Simulation summary

DFT (r2SCAN) gives monoclinic RaTe₂ [C2/c, #15] an average distance from the Te site to its first coordination shell of 2.829 Å.